DFT results

N$_\text{O}$–Ta$_\text{Hf}$ in ordered Hf$_{0.5}$Zr$_{0.5}$O$_{2}$ [Pc, monoclinic] (polar orthorhombic phase, Hf and Zr in alternate (001) planes, charge +1, spin 1/2, on the O site with 2 Hf and 1 Zr at a mean 2.11 Å, about C1 symmetry, nucleus: O with 1 Ta at 2.07 Å, 1 Hf at 2.08 Å and 1 Zr at 2.20 Å, 2.64 Å from the atom with the most spin) was studied in HSE (remark: this charge is never the stable one), where its smallest-magnitude principal value of the ¹⁷O hyperfine tensor equals -1.52 MHz, its ¹⁷O HFC principal value A$_{ii}$ (second largest in magnitude) equals -1.77 MHz, its ¹⁷O principal hyperfine coupling constant (largest in magnitude) equals -20.8 MHz and its core-polarisation term of the isotropic ¹⁷O HFCC equals 5.12 MHz. Within r²SCAN, the recoil ejection of GeF2 from the surface of p(2×2)-reconstructed Ge(100) slab (initially adsorbate-free, tilted dimers) with HF added at an areal density of 6.3 nm⁻² (GeF$_{2}$ with 2 Ge-Ge bonds to the surface given a translational kick straight out along the normal, its Ge starting 3.38 Å under the highest atom, in a 1.28 nm² cell at 0 K) (remark: Bader's method divides the host's own bonds unreliably) is found to have a Bader partial charge on the recoil germanium atom before it is kicked of 1.12 e and a mean Bader charge on the bonded Ge neighbors before the kick of -0.02 e. Within RPBE, substitutional Mg (for Cu) at the Al-terminated θ-CuAl$_{2}$ (001) ‖ TiN (001) coincidence-site interface (solute coverage 1 atom per 0.72 nm², 1:4 coincidence cell, 0° rotation, TiN strained 0.3% and 0.3%) (remark: the same calculation in r2SCAN missed its lab check; an idealized interface, with no sites tried inside the TiN) is found to have a free-surface minus interface segregation energy per solute atom (Rice-Wang, negative = embrittling), with the solute on the CuAl$_{2}$ fracture surface of -0.36 eV. An O atom (bonded to 1 In and 2 Ga; 2.77 Å from the defect) at an O vacancy holding one H (charge -1; as H on metal; the missing O was bonded to 3 Ga; nearest metals Ga at 1.9 Å, Ga at 2.1 Å, Ga at 2.2 Å, Ga at 3.2 Å and Ga at 3.3 Å) in amorphous InGaO_x (In/Ga = 1/5) was studied in HSE06 on r²SCAN geometries (remark: such values missed their lab check; a learned potential made the glass; metals trap two of the electrons, and in HSE06 such forms are almost never as stable as charge +1; the sign means little, as η is near 1), where its oxygen-17 quadrupolar coupling C_Q equals 5.18 MHz. Si–C bond breaking by HF molecules in aqueous solution for Si(OH)$_{3}$–CF$_{3}$, a cluster model of an unexposed or plasma-treated low-k dielectric film (3 additional explicit water molecules, 1 M etchant, associative mechanism) was studied in ωB97M-V/SMD//B3LYP-D4 (remark: this method missed its lab check), where its Δ‡G at 25 °C (greatest increase from the reactants or any preceding local minimum) equals 78.8 kJ/mol, its log₁₀(k$_{TST}$/s⁻¹) per bond (25 °C, [etchant] = 1 M) equals -1.0 and its per-bond log_10(k$_{TST}$/L mol⁻¹ s⁻¹) at 25 °C in the dilute limit equals -0.7. Within r²SCAN, Ni migration by the interstitial mechanism in BN [F-43m] (path: the lowest for long-range travel, charge 0) (remark: not checked against measurements) is found to have a migration barrier at a hydrostatic volumetric strain of -1.5% of 1.307 eV, a migration barrier at a hydrostatic volumetric strain of +1.5% of 1.318 eV, a migration energy at -2% biaxial strain in the (001) plane for the most favorable orientation of 1.357 eV and a migration energy at +2% biaxial strain in the (001) plane for the most favorable orientation of 1.330 eV. Within harmonic transition-state theory on r²SCAN+rVV10//rev-vdW-DF2, CO$_{2}$* scission to CO* + O* on Si-terminated Mo$_{3}$Si (110) precovered by 3.0 CO nm⁻² (surface cell area 1.35 nm²) (remark: the same calculation in rev-vdW-DF2 missed its lab check on clean surfaces' barriers) is found to have a log10(k$_{f}$/s⁻¹) at 200 °C of 8.1, a log10(k$_{f}$/s⁻¹) at 300 °C of 9.1, a log10(k$_{f}$/s⁻¹) at 400 °C of 9.9 and a base-10 logarithm of the per-site reverse rate constant in s⁻¹ at 300 °C and unit coverages of -1.3. Within r²SCAN+rVV10, the reaction Si-O + HF → Si-F + H-O of one molecule with one Si-O bond in amorphous CaMgSi2O6 (at one 1.6 Å bond picked for a low transition state, with the attacked Si bonded to 4 O, and the leaving O to 1 Si and 2 Ca at angles of 94° and 134° to the bond, in the product) (remark: a learned potential made the glass; other bonds change too; the attacked bond doesn't fully break) is found to have a net atomic charge on the attacked Si (Bader) of 3.24 e, an atoms-in-molecules (AIM) net charge of the leaving oxygen of -1.50 e, a q$_{Bader}$(F of the molecule) of -0.88 e and a net atomic charge of the transferred H from Bader analysis of 0.65 e. Within optB88-vdW//rev-vdW-DF2, the reaction 2 Ni(Me-amd)2(g) + 11/2 [AlH(CH3)2]2(g) → Ni2Al3(s) + 2 Al(Me-amd)(CH3)2(g) + 6 Al(CH3)3(g) + 2 CH3NC(CH3)NCH2(g) + 13/2 H2(g) (Me-amd: N,N'-dimethylacetamidinate) (remark: this method missed its lab check, putting depositions too far uphill) is found to have an electronic energy of reaction of -1.16 eV, a Gibbs free energy change at 200 °C for gaseous reactants and products each at 1 bar of -7.80 eV, a Gibbs free energy change at 300 °C for gaseous reactants and products each at 1 bar of -9.04 eV and a Gibbs free energy change at 400 °C for gaseous reactants and products each at 1 bar of -10.28 eV. polar orthorhombic (Pca21) Hf0.5Zr0.5O2 with Ti on 12.5% of the cation sites ((111) film at -2% biaxial strain, one quasi-random Hf14Zr14Ti4O64 cell, single domain, axis 1 the long one and 3 along the polarization as counted from fluorite) was studied in r²SCAN+rVV10 (remark: not checked against measurements), where its C11 equals 416 GPa, its C22 equals 408 GPa, its C33 equals 385 GPa, its C23 equals 133 GPa, its C13 equals 121 GPa and its C12 equals 168 GPa. Within RPBE at r²SCAN's lattice, P$_\text{Ge}$ in alpha-quartz GeO$_{2}$ (charge +1, C2 symmetry, local vibrational mode: the 2nd highest of 9, mainly a stretch of O-P) (remark: its lab check passed, but had no case like this) is found to have a harmonic frequency of 1020 cm-1. An In atom (with a share of the trapped electrons; neighbours O at 2.11, 2.12 and 2.14 Å; H at 2.25 Å; nearest metal In at 2.87 Å; 1.47 Å from the defect) at an O vacancy with one H 2.3 Å away (charge -1; as H on metal; the missing O was bonded to 3 In; the metals nearest to the vacant site are In at 1.5 Å, In at 1.9 Å, In at 2.3 Å, In at 3.1 Å and In at 3.5 Å) in In-Ga-Zn oxide (amorphous, 10:1:1 metal atomic ratio) was studied in r²SCAN (remark: a learned potential made the glass; it may ionize in a larger cell; metals trap two of the electrons, and in HSE06 such forms are almost never as stable as charge +1), where its n$_{s}$(defect) − n$_{s}$(no defect) within the same atom's sphere equals 0.09. Ca$_\text{Ga}$ in beta-Ga$_{2}$O$_{3}$ (charge +1, spin 1, on the Ga site with 6 O at a mean 2.00 Å, about C1 symmetry, nucleus: Ca with 6 O at 2.16 to 2.31 Å, part of the defect, 2.31 Å from the atom with the most spin) was studied in DD-PBE0 on HSE06 geometries (remark: the isotropic part lacks core polarization), where its a$_{iso}$ for calcium-43 equals 1.62 MHz and its anisotropic ⁴³Ca hyperfine constant b (A∥ = a + 2b) equals -0.34 MHz. A Zn atom (bonded to 4 O; 3.80 Å from the defect) at an O vacancy holding two H (charge +2; as one H on metal and a hydroxyl; the missing O was bonded to 1 Ga and 3 Zn; nearest metals Ga at 1.7 Å, Zn at 2.3 Å, Zn at 2.8 Å, Zn at 3.0 Å and Zn at 3.4 Å) in amorphous GaZnO_x (Ga/Zn = 1/2) was studied in HSE06 on r²SCAN geometries (remark: such values missed their lab check; a learned potential made the glass), where its electric quadrupole interaction constant C_Q(⁶⁷Zn) equals -18.2 MHz. the reaction Ti(CH3)Cl3* → Ti(CH2)Cl3* + H* on Si-terminated C54-TiSi2(111) precovered with 8.8 CH3 per nm² (1.36 nm² cell) was studied in RPBE//rev-vdW-DF2 (remark: the surface itself rearranges; the layer rearranges into a higher form than its reference, and a lower one may exist; may include a further rebuilding of the surface; the clean surface was searched harder than the layer; it binds differently on the clean surface), where its change in transition-state energy from the clean surface, with both energies relative to the gas equals 2.65 eV. the reaction H2* → 2 H* on Al/Sc-terminated Al3Sc(111) precovered with 16.4 Al per nm² (surface cell area 1.16 nm²) was studied in harmonic transition-state theory on RPBE//rev-vdW-DF2, where its log10(k$_{f}$/s⁻¹) at 200 °C equals 1.0, its log10(k$_{f}$/s⁻¹) at 300 °C equals 2.5, its log10(k$_{f}$/s⁻¹) at 400 °C equals 3.5 and its log10 of the reactive uptake coefficient per gas-surface collision at T = 300 °C equals -9.4. Interstitial C in MgO [Fm-3m] (charge +4, no free-carrier scattering) was studied in PBEsol (partly with r²SCAN force constants) + T-matrix and Boltzmann transport (remark: the same calculation in r2SCAN missed its lab check on dopants that give free carriers; the defect's scattering is probably a little low), where its defect density required to reduce the lattice thermal conductivity by 10% at 300 K equals 1.3e+19 cm⁻³ and its defect density required to reduce the lattice thermal conductivity by 50% at 300 K equals 1.6e+20 cm⁻³. Within RPBE ΔSCF on r²SCAN+rVV10 geometries, a C atom (bonded to 3 H and Al) of intact adsorbed AlMeCl2 on pristine CoSi$_{2}$(111) terminated by a complete Si–Co–Si triple layer (areal coverage of 0.91 per square nanometer) (remark: not checked against measurements; at best metastable, as a reacted form is lower) is found to have a core-level C 1s binding-energy shift (relative to C bonded to 3 H and Al in gaseous AlMeCl2, after adding the adsorbate-free surface's work function) of -2.12 eV. Within PBE0-D3(BJ)//ωB97X-D3(BJ), gaseous BMe2(Me-amd) (name: (N,N'-dimethylacetamidinato)dimethylborane) (remark: not checked against measurements) is found to have an IE_v of 7.87 eV and an adiabatic ionization energy (AIE) of 7.52 eV. Cu at the coincidence boundary between Ir (111) and hexagonal wurtzite AlN (000$\bar{1}$) terminated by N (solute coverage 1 atom per 0.77 nm², 4:3 coincidence cell, 30° rotation, AlN strained 1% and 1%) was studied in GGA-PBEsol (remark: not checked against measurements; an idealized interface, with no sites tried inside the AlN), where its lowest segregation energy, referenced to a substitutional site in bulk Ir (negative values favour segregation) equals -0.78 eV. Te$_\text{Si}$–F$_\text{i}$ in diamond cubic Si [Fd$\bar{3}$m, cubic] (charge 0, spin 1/2, about C3v symmetry, nucleus: Si with 3 Si at 2.34 Å and 1 Te at 2.61 Å, with the most spin, mean of 3 alike) was studied in r²SCAN on HSE06 geometries (remark: the cell is far too small for this state; sensitive to the k-mesh; the isotropic part lacks core polarization), where its ²⁹Si a$_{iso}$ equals -11.8 MHz and its axial component b of the ²⁹Si hyperfine tensor (A∥ = a + 2b) equals -6.57 MHz. the reactant complex of the gas-phase ligand exchange InHCl2 + AlH3 → InH2Cl + AlH2Cl (singlet) was studied in ωB97X-D3(BJ), where its ΔS(298 K, 1 bar) relative to separated reactants equals -149.4 J/(mol K), its r(In–Al) for the extra bond linking the two reactants equals 2.71 Å, its In-Al Mayer bond order (extra bond between the reactants) equals 0.34, its r(H–Al) for the extra bond linking the two reactants equals 1.77 Å, its H-Al Mayer bond order (extra bond between the reactants) equals 0.51 and its Hirshfeld partial charge summed over the first reactant's atoms equals -0.01 e. Within rev-vdW-DF2, an antiparallel bilayer of CdI2 in AbC AcB stacking (sites lettered from the bottom, anions in capitals) (remark: not checked against measurements) is found to have an energy of the valence band top measured from the vacuum level above of -6.401 eV and a conduction band minimum relative to the top vacuum level of -4.186 eV. a dangling bond of Si3≡Si• type near the Si(001)/HfSiO$_{4}$ interface (0.5 Å into the Si from interface 2, the lower (001) face of Si against HfSiO4, total charge 0, reaction: Si-H + H2O → Si-OH + H2) was studied in r²SCAN (remark: one path at one site in one model; not checked against measurements), where its initial-state energy relative to the isolated neutral passivated site and gas-phase H$_{2}$O equals -0.14 eV, its energy at the top of the reaction barrier, taking the isolated uncharged passivated site plus H$_{2}$O in vacuum as zero equals 1.15 eV and its energy of the final state with respect to the neutral passivated site alone and a free H$_{2}$O molecule equals -0.59 eV.